Simulation summary

According to LAK on r2SCAN geometries, a Zn atom (bonded to 4 O; 3.64 Å from the defect) at interstitial H (charge +1; as a hydroxyl; nearest metals In at 2.6 Å, In at 2.7 Å, In at 2.7 Å, Zn at 2.7 Å and Zn at 3.6 Å) in InGaZnO4 (amorphous, low density, 5.24 g/cm³) (remark: such values missed their lab check; a learned potential made the glass; the sign means little, as η is near 1) has a quadrupole coupling C_Q of ⁶⁷Zn of 24.6 MHz.